{"formula": "CrGa4", "sg": "#229", "xc": "HSE06 + spin-orbit coupling", "300 K intrinsic carrier concentration [cm⁻³]": 1.3e+20, "600 K intrinsic carrier concentration [cm⁻³]": 1.6e+20, "900 K intrinsic carrier concentration [cm⁻³]": 2e+20}
{"formula": "Ba4Cu2Sc2O9", "sg": "#69", "xc": "DFT (r2SCAN)", "cell volume per atom [Å³/atom]": 16}
{"formula": "O3-NaRhO2", "sg": "#166", "case": "T = 600 K", "xc": "DFT (r2SCAN)", "median speed of heat-carrying phonons along the lowest-κ direction [km s⁻¹]": 2.2, "median lifetime of the phonons responsible for heat conduction along the hardest heat-flow direction [ps]": 9.8}
{"formula": "B1 zinc oxide", "xc": "DFT (r2SCAN)", "mean static relative permittivity ε_s": 21.0, "average polar optical phonon (POP) energy [meV]": 69, "mean energy of the phonon modes ⟨E_ph⟩ [meV]": 34, "measured": "ZnO (P63mc): static permittivity 9.26"}